Simulation summary

r2SCAN + spin-orbit coupling predicts that Ra2InNbO6 in Fm-3m has a SOC-induced valence-band spin splitting of 0.00 meV, an α (VB spin splitting) of 0.00 eV Å, a SOC-induced conduction-band spin splitting of 0.00 meV and a SOC-induced spin-splitting parameter α (conduction band) of 0.00 eV Å.

r2SCAN meta-GGA predicts that fcc Pr has a position of the reflectivity dip of 450 nm and a reflectivity at the bottom of the spectral dip of 60 %.

r2SCAN meta-GGA gives EuCu9Sn4 intermetallic in I4/mcm, #140 a magnitude of the spin contribution to the europium magnetic moment in the presence of SOC of 6.84 μ_B and a total spin moment (SOC included) of 6.93 μB per formula unit.

r2SCAN + spin-orbit coupling gives Cs3AcSb2O8 in P-3m1, #164 a SOC-induced valence-band spin splitting of 0.00 meV, an α (VB spin splitting) of 0.00 eV Å, a SOC-induced conduction-band spin splitting of 0.00 meV and a SOC-induced spin-splitting parameter α (conduction band) of 0.00 eV Å.

r2SCAN+rVV10 predicts that the rubidium protactinium uranium sulfide Rb3PaU2S6 in C2/m, #12 has an average Rb Bader charge of 0.78 e, an average Pa Bader charge of 2.07 e, an average U Bader charge of 1.86 e and an average S Bader charge of -1.36 e.

r2SCAN meta-GGA gives Ag2As2O7 in C2/c, #15 a conduction-band density-of-states effective mass of 6.7 m0, an effective density of states for electrons at T = 300 K of 4.4e+20 per cm³, an energy distance to the next-lowest conduction band with the same spin orientation of 0.00 eV, an effective mass of a hole (m*h) of 3.5 m0, a DOS effective mass m*_DOS (holes) of 11 m0 and a Nv at 300 K of 9.2e+20 per cm³.

r2SCAN meta-GGA gives the strontium copper fluoride Sr2CuF7 in C2/c, #15 an absolute value of the nuclear quadrupole coupling constant of copper of 157 MHz and a highest nuclear quadrupole resonance frequency of copper of 78.6 MHz.

r2SCAN meta-GGA gives Cu2PtGa in Pmmn a NN Cu–Cu separation of 2.53 Å and a nearest-neighbour Pt–Ga distance of 2.60 Å.